First-principles data

Compound & Symmetry & System & Functional & Remark & Result \\
\hline
F-decorated regular C-C bond near the interface of SiO$_2$ on polar 4H-SiC faces, model 4 & - & 1.1 Å into the 4H-SiC from interface 1, the Si face, (0001), of 4H-SiC against SiO2 & HSE06 hybrid DFT & one site in one model; the passivant doesn't stay bonded at the defect; the defect moves or rebonds away from this site & length of the F atom's shortest bond, to H (charge state +1) 0.940 Å; intrinsic atomic orbital (IAO) charge of the F atom (charge state +1) -0.50 e \\
SiO$_2$(101) (α-cristobalite) with a trimethylsilyl (TMS) coverage of 2.4 nm⁻², bound through O, and an OH coverage of 2.4 nm⁻² & - & etch step (*O)Si(CH3)3 + HF(g) + H2O(g) → *OH + H2O(g) + SiF(CH3)3(g) (HF breaking the last Si-O back bond, with H2O as the proton's relay), 1.63 nm² cell & ωB97M-V//r²SCAN+rVV10 with a CCSD(T) cluster correction & r2SCAN+rVV10 missed its lab check on barriers & activation barrier (from the adsorbed state) 1.79 eV; transition-state energy (relative to the separated reactants) 0.50 eV; reverse barrier (from the adsorbed products) 1.64 eV \\
Hf$_{0.5}$Zr$_{0.5}$O$_2$/SiO$_2$ gate stack on Si(001) & - & O vacancy (charge +2; 0.9 Å into the amorphous Hf0.5Zr0.5O2 from the SiO2/Hf0.5Zr0.5O2 interface nearest the channel's lower face; nearest its centre are O at 2.1 Å, Zr at 2.2 Å and O at 2.3 Å) in a stack & PBEsol on HSE06 geometries & atoms' shifts narrowly missed their lab check; one small model of the interface; includes a wider rearrangement of the stack; atoms move off their sites & initial-state O 1s binding-energy shift caused by the defect (one atom 3.7 Å from the defect's centre) -0.07 eV; initial-state O 1s binding-energy shift caused by the defect (one atom 3.8 Å from the defect's centre, the lower in value of 2 sorts there) -0.06 eV; initial-state O 1s binding-energy shift caused by the defect (one atom 3.8 Å from the defect's centre, the higher in value of 2 sorts there) 0.08 eV; initial-state Hf 4f binding-energy shift caused by the defect (one atom 3.8 Å from the defect's centre) 0.01 eV \\
rocksalt-structured AlN with 4.17% of its cation sites taken by B and 4.17% by La & - & stress-free, one quasi-random Al44B2La2N48 cell & HSE06 on r²SCAN+rVV10 geometries & not checked against measurements & highest filled level relative to the wurtzite phase's (aligned at the anions) 0.48 eV; lowest empty level relative to the wurtzite phase's (aligned at the anions) 0.44 eV \\
Ir interstitial in a-ZnSnO$_3$ & - & charge -1, mean over cells' lowest sites & r2SCAN meta-GGA & a learned potential made the glass; charge or spin leaves the guest in some cells & Bader charge of Ir 0.41 e; net spin moment 0.0 μB \\
α-Al$_2$O$_3$ & - & Se substituting for O, charge +4, Se relaxed off the site, like an interstitial beside a vacancy & HSE06 hybrid DFT & - & on-site force constant of Se (softest direction) 9.4 eV/Å²; on-site force constant of Se (intermediate direction) 32.8 eV/Å²; on-site force constant of Se (stiffest direction) 37.5 eV/Å² \\
Al$_2$O$_3$/Ga-terminated GaAs(001) & - & Ga atom (bonded to 1 O at 1.86 Å, 1 Cl at 2.22 Å and 2 As at 2.41 to 2.42 Å; bonded to the added Cl; 0.8 Å into the GaAs from the interface) at a Ga dangling bond (backed by two As and one O) with added Cl (charge 0; 0.2 Å into the GaAs from the interface) in a stack & r²SCAN ΔSCF on HSE06 geometries & atoms' shifts narrowly missed their lab check; one small model of the interface & core-level Ga 2p binding-energy shift (relative to the same atom without the defect) 0.44 eV \\
freestanding ZrO$_2$ membrane with ($\bar{1}$11) faces and 6 cation layers, derived from the monoclinic P21/c polymorph & - & bare, doped with 1 Ca for Zr and 1 O vacancy per 44 Å² cell, dopants in the middle layers & r²SCAN+rVV10 & not checked against measurements & mean change on doping in the bond vectors of cation layer 1 (counted from the surface, mean of both faces) 0.07 Å; mean change on doping in the bond vectors of cation layer 2 (counted from the surface, mean of both faces) 0.10 Å; mean change on doping in the bond vectors of cation layer 3 (counted from the surface, mean of both faces) 0.28 Å \\
reaction NiH(tmeda)Cl* + H* → Ni(tmeda)Cl* + H2* on Al-terminated NiAl(100) & - & tmeda: tetramethylethylenediamine & optB88-vdW//rev-vdW-DF2 & this method puts whole depositions too far uphill & reaction energy (each species adsorbed separately) 1.13 eV \\
H-passivated 2×1 Si(100) surface with each dimer atom capped by a single H & - & one impact of a neutral 15 eV Ar atom, incident along the normal, aimed at a point 0.1 Å from the middle of the widest gap between the top atoms, on a line that passes 1.91 Å from Si 1.2 Å below the top and 0.15 Å from Si 2.5 Å below the top, slab at 0 K & r²SCAN molecular dynamics & not checked against measurements; one trajectory, not a mean & kinetic energy of the reflected Ar 0.76 eV; share of its energy that the reflected Ar keeps 5.1 %; exit angle of the reflected Ar (from the normal) 12 degrees; scattering angle of the reflected Ar (from its incident direction) 168 degrees \\
Si0.5Ge0.5(100)-(2×1), with one H on each dimer atom & - & Al atom (in AlCl2; bonded to 2 Cl, and to Si of the surface) of the adsorbed product of the step Si-H* + AlCl3 → Si-AlCl2* + HCl, coverage 0.82 per nm² & PBEsol ΔSCF on r²SCAN+rVV10 geometries & not checked against measurements; one random arrangement of the alloy; the product may have lower forms & core-level Al 2p3/2 binding-energy shift (relative to Al bonded to 3 Cl in gaseous AlCl3) -3.31 eV \\
amorphous indium gallium oxide with an atomic In:Ga ratio of 1:5 & - & O atom (neighbours Ga at 1.87 Å (which has 4 O), Ga at 1.88 Å (4 O), Ga at 1.97 Å (4 O); 1.99 Å from the defect) at an O vacancy (charge +2; the missing O was bonded to 1 In and 2 Ga; nearest metals Ga at 2.1 Å, Ga at 2.3 Å, In at 2.4 Å, Ga at 3.1 Å and Ga at 3.2 Å) & LAK with a full core hole on r²SCAN geometries & such values missed their lab check; a learned potential made the glass; includes a lasting rearrangement of the glass & shift of the onset of the O K-edge absorption (relative to the same atom without the defect) 0.35 eV; shift of the centroid of the O K-edge absorption (relative to the same atom without the defect) -0.11 eV \\
[Ba(HO$_2$)(H$_2$O)$_8$]⁺ in aqueous solution & - & capped square antiprismatic, singlet, ligand bound by 1 OH, protonated at coordinated O; ligand, in any protonation state: peroxide & ωB97M-V/SMD//B3LYP-D4 with 12 explicit outer waters & - & total intrinsic atomic orbital charge on the outer waters 0.21 e \\
rhombohedral LaAlO3 & R-3c & Re on Al's site & r²SCAN with HSE06 band edges & - & highest stable charge 4 e; lowest stable charge -2 e \\
N$_2$H$_4$* → NH$_2$NH* + H* on Ru(10$\bar{1}$5) already carrying 5.9 × 10¹⁴ C$_2$H$_5$/cm² & - & 1.35 nm² cell & optB88-vdW//rev-vdW-DF2 & the same calculation in rev-vdW-DF2 missed its lab check on clean surfaces' barriers; the layer rearranges into a lower form than its reference; the layer rearranges into a higher form than its reference, and a lower one may exist; the layer has a lower arrangement that the search missed; the barrier may be too high, as the path starts above the reactants' lowest state; the search may have missed a lower arrangement of the layer & reverse activation barrier from the separately adsorbed products 1.35 eV \\
diamond-cubic Ge & Fd-3m & Ru on Ge's site, at the measured lattice, charge -1, spin 1/2, about C3v symmetry, nucleus: Ge with 4 Ge at 2.44 to 2.45 Å, 6.1 Å from the atom with the most spin, mean of 3 alike & DD-PBE0 on HSE06 geometries & sensitive to the k-mesh & net spin on the atom (in its Voronoi cell) 0.015 electrons \\
gaseous AlMe(NEt2) & - & name: (diethylamido)(methyl)aluminium & binary-encounter-Bethe (BEB) theory on G0W0 levels//ωB97X-D3(BJ) & this method missed its lab check & peak total electron-impact ionization cross section 21.4 Å² \\
α-quartz GeO$_2$ & - & F-Al pair ($\mathrm{F_{O}}$–$\mathrm{Al_{Ge}}$), charge +1, spin 1/2, about C1 symmetry, nucleus: Al with 3 O at 1.68 to 1.82 Å and 1 F at 1.77 Å, part of the defect, 1.82 Å from the atom with the most spin & HSE06 hybrid DFT & HSE06, which gave the structure, may spread the hole too far; the isotropic part lacks core polarization & principal ²⁷Al hyperfine value (smallest in size) -27.9 MHz; principal ²⁷Al hyperfine value (middle in size) -30.7 MHz; principal ²⁷Al hyperfine value (largest in size) -31.7 MHz \\
amorphous indium zinc oxide with an atomic In:Zn ratio of 2:1 & - & O atom (bonded to 2 In and 2 Zn; 3.71 Å from the defect) at an O vacancy with one H 3.3 Å away (charge -1; as H on metal; the missing O was bonded to 3 In and 1 Zn; the metals nearest to the vacant site are In at 1.8 Å, In at 1.9 Å, In at 2.0 Å, In at 3.4 Å and In at 3.5 Å) & r2SCAN meta-GGA & not checked against measurements; a learned potential made the glass; metals trap two of the electrons, and in HSE06 such forms are almost never as stable as charge +1; without the cell's charged background, about 0.2 eV higher per unit of positive charge; with the core hole its sign may differ & initial-state O 1s binding-energy shift (relative to its element's mean in the defect-free film) -0.10 eV; initial-state O 1s binding-energy shift (relative to the same atom without the defect) 0.05 eV \\
hydroxyl-covered (0001) face of hexagonal La$_2$O$_3$ with an areal density of 10.0 OH nm⁻² & - & reaction OH* + phenol → OPh* + H2O (surface group's replacement), 1.20 nm² cell & transition-state theory on r²SCAN+rVV10 & not checked against measurements; a barrierless path may exist; a higher saddle may lie on the way; the product isn't quite the equation's; the products lie above the transition state; the saddle covers only a later part of the step & log10 of the rate constant of crossing the barrier in s⁻¹ (from an intermediate, 100 °C) 11.6; log10 of the rate constant of crossing the barrier in s⁻¹ (from an intermediate, 200 °C) 11.7; log10 of the rate constant of crossing the barrier in s⁻¹ (from an intermediate, 300 °C) 11.8; log10 of the rate constant of crossing the barrier in s⁻¹ (from an intermediate, 400 °C) 11.8 \\
Rh & Fm$\bar{3}$m, #225 & brittle cleavage along a (111) sheet of P solutes occupying Rh lattice sites, 4.0 P per nm² or 1 per 4 primitive cells of the plane, neutral cell, cut between atomic planes 2.19 Å apart & r²SCAN+rVV10 on r²SCAN geometries & the same calculation in r2SCAN missed its lab check & change in the relaxed work of separation per P atom (its segregation energy from the crystal to the new surface, negative if it embrittles) -1.39 eV; relative change in the relaxed work of separation (from the pure crystal's) -16.7 % \\
interstitial F in a stack of amorphous HfO2 and amorphous SiO2 between TiN(001) electrodes with 1.7 more O per nm² & - & 2.0 Å from the electrode's outer plane at interface 2 (with the amorphous SiO2), 8.6×10¹³ per cm² & r2SCAN meta-GGA & one site in one model; not checked against measurements & formation energy at the electrode's Fermi level (against F2 molecules) -4.22 eV \\
gaseous AlMe(nBu) & - & name: butyl(methyl)aluminium & binary-encounter-Bethe (BEB) theory on G0W0 levels//ωB97X-D3(BJ) & this method missed its lab check & peak total electron-impact ionization cross section 19.1 Å² \\
the reaction Sc(Me-amd)Cp2* → Sc(Me-amd)(Cp)* + (Cp)* on Al/Sc-terminated Al3Sc(111) precovered with 6.9 H per nm² & - & 2.03 nm² cell, Me-amd: N,N'-dimethylacetamidinate & harmonic transition-state theory on RPBE//rev-vdW-DF2 & the search may have missed a lower arrangement of the layer; the barrier may be far too high, as the top wasn't joined to the reactant; any barrier to entering the layer is left out; no saddle, as the path falls straight to the products; may be too fast, as any rise to the separated fragments isn't counted & log10 of the reaction probability per collision from the gas (300 °C, if the layer doesn't block it) -22.0 \\